- the reaction Ir(CH2CHCH2)3* + H* → Ir(CH2CHCH2)2* + CH3CHCH2* on Ir(211) precovered with 5.5 H per nm², 1.82 nm² cell: rev-vdW-DF2 (remark: this method missed its lab check on clean surfaces' barriers; only an estimate, as no saddle converged) ETS − EIS, with the reactants adsorbed separately as the initial state 1.13 eV